First-principles data

r2SCAN run on hexagonal Ti₅Si₃ (P6₃/mcm, no. 193), interstitial nitrogen atom, NH₃/H₂ atmosphere at 1 bar per gas, in the absence of compound formation (remark: not checked against measurements; beyond the dilute limit, so only a formal value) finished: common logarithm of the equilibrium N-to-host atom ratio in solid solution at 100 °C = 44.0, common logarithm of the equilibrium N-to-host atom ratio in solid solution at 400 °C = 24.6, common logarithm of the equilibrium N-to-host atom ratio in solid solution at 800 °C = 15.8